Calculated properties

amorphous HfSiO4 covered by crystalline Nb3MoN4, with 7 O/nm² at the interface was studied in r²SCAN with HSE06 band edges (remark: a learned potential made the glass; doubtful), where its hole barrier equals 2.49 eV. amorphous Al2O3 covered by crystalline HfWN2 was studied in r²SCAN with HSE06 band edges (remark: a learned potential made the glass; doubtful), where its hole barrier equals 3.777 eV. amorphous Y0.6Dy0.4O1.29N0.14 on GaN was studied in r²SCAN with hybrid band edges (remark: a learned potential made the glass; 4f levels left out), where its hole barrier equals -0.283 eV. amorphous ZrO2 covered by crystalline Ta3Ti, with 4.5 O/nm² at the interface was studied in r²SCAN with HSE06 band edges (remark: a learned potential made the glass; doubtful), where its hole barrier equals 4.102 eV. the amorphous Nb0.9Al0.1O2.4/GaN interface was studied in r²SCAN with hybrid band edges (remark: a learned potential made the glass), where its hole barrier equals 1.404 eV. Within r²SCAN with HSE06 band edges, amorphous Al2O3 covered by crystalline W3Hf, with 2 O/nm² at the interface (remark: a learned potential made the glass; doubtful) is found to have a hole barrier of 4.321 eV. amorphous HfSiO4 covered by crystalline Ti3TaN4, with 2 O/nm² at the interface was studied in r²SCAN with HSE06 band edges (remark: a learned potential made the glass; doubtful), where its hole barrier equals 3.922 eV. Within r²SCAN with HSE06 band edges, amorphous ZrO2 covered by crystalline Mo3Mg, with 7 O/nm² at the interface (remark: a learned potential made the glass; doubtful) is found to have a hole barrier of 3.982 eV. largely disordered ScZn on amorphous ZrO2 with 2 O/nm² between them was studied in r²SCAN with HSE06 band edges (remark: a learned potential made the glass; doubtful), where its hole barrier equals 4.398 eV. amorphous ZrO2 covered by crystalline Nb3HfN4, with 7 O/nm² at the interface was studied in r²SCAN with HSE06 band edges (remark: a learned potential made the glass; doubtful), where its hole barrier equals 2.901 eV. Within r²SCAN with HSE06 band edges, amorphous Al2O3 covered by largely disordered IrSr, with 4.5 O/nm² at the interface (remark: a learned potential made the glass; doubtful) is found to have a hole barrier of 5.171 eV. amorphous HfO2 covered by crystalline TcW, with 4.5 O/nm² at the interface was studied in r²SCAN with HSE06 band edges (remark: a learned potential made the glass; doubtful), where its hole barrier equals 3.622 eV. crystalline MoAlN2 on amorphous HfSiO4 with 7 O/nm² between them was studied in r²SCAN with HSE06 band edges (remark: a learned potential made the glass; doubtful), where its hole barrier equals 3.436 eV. amorphous HfSiO4 covered by Co3Zr was studied in r²SCAN with HSE06 band edges (remark: a learned potential made the glass; doubtful), where its hole barrier equals 4.711 eV. the amorphous Dy0.6Hf0.4O1.7/GaN interface was studied in r²SCAN with hybrid band edges (remark: a learned potential made the glass; 4f levels left out), where its hole barrier equals 1.255 eV. amorphous HfO2 covered by crystalline NiRh, with 7 O/nm² at the interface was studied in r²SCAN with HSE06 band edges (remark: a learned potential made the glass; doubtful), where its hole barrier equals 2.162 eV.